DFT results

r2SCAN predicts that YMgSn [I4/mmm] has a formation energy from the elements of -0.68 eV/atom. r2SCAN predicts that rhombohedral perovskite BiAlO₃ has an electron Fröhlich coupling constant α of 1.55, an E_b of the large electron polaron of 97.3 meV, an average LO phonon energy of 62 meV, a high-frequency dielectric constant ε_∞ used in the polaron model of 5.43 and a static relative permittivity ε_s entering the polaron model of 47.6.